First-principles data

Formula, System, Method, Remark, "Adsorption energy, defined as E(adsorbate/surface) − E(surface) − E(free adsorbate) [eV]"
"adsorbed COS on alpha-quartz SiO2(0001), 9.7 geminal SiOH/nm²", "coverage 0.70 per nm², intact", HSE06-D3//r2SCAN+rVV10, the same calculation in r2SCAN+rVV10 missed its lab check, -0.23
H2O adsorbed on the hydroxylated anatase TiO2 (001) surface (4.7 terminal OH nm⁻²), "coverage 0.78 per nm², intact", HSE06-D3//r2SCAN+rVV10, not checked against measurements; the real surface's reconstruction is left out, -0.69